DFT results

Formula & Symmetry & Case & Functional & Remark & Surface energy [J/m2] \\
\hline
ordered SiTe$_{0.5}$S$_{1.5}$ & P2$_1$/c & (110) surface plane & r2SCAN+rVV10 & - & 0.55 \\
OF2 & Aea2 & (122) surface & r2SCAN+rVV10 & - & 0.09 \\
Be2TeSe & Pna21 & (320) surface & r2SCAN+rVV10 & - & 0.56 \\
MoZn$_2$ & P6$_3$/mmc & (11$\bar{2}$0) surface plane & DFT-r2SCAN & - & 1.88 \\
MgAlIrS$_4$ & Imma & (001) surface plane & DFT-r2SCAN & may be polar & 1.08 \\
Ti4ON4 & I4/m & (130) surface & DFT-r2SCAN & - & 1.32 \\
Rb$_6$PdGe$_4$Cl$_{24}$ & Cm & (101) surface plane & r2SCAN+rVV10 & - & 0.16 \\
cubic CsCdBr$_3$ & - & (100) surface plane & r2SCAN+rVV10 & - & 0.26 \\
CaPb$_4$Se$_5$ & I4/mmm & (110) surface plane & r2SCAN+rVV10 & - & 0.37 \\
Fe$_3$Cu$_2$Au$_3$ & P4/mmm & (110) surface plane & DFT-r2SCAN & - & 1.46 \\
Nb$_6$AlSn & Pm$\bar{3}$ & (201) surface plane & DFT-PBEsol & - & 2.18 \\
Cu$_3$Ta$_7$O$_{19}$ & P$\bar{1}$ & (01$\bar{1}$) surface plane & r2SCAN+U & may be polar & 1.33 \\
Nb4As3N & P63/mmc & (10-12) surface & DFT-r2SCAN & - & 1.78 \\
Sr$_2$LaO$_3$ & Immm & (001) surface plane & DFT-r2SCAN & - & 0.53 \\
Bi$_2$TeSe$_2$ & R3m & (11$\bar{2}$0) surface plane & DFT-r2SCAN & - & 0.40 \\
Hf$_2$O & Pnnm & (201) surface plane & DFT-r2SCAN & - & 2.15 \\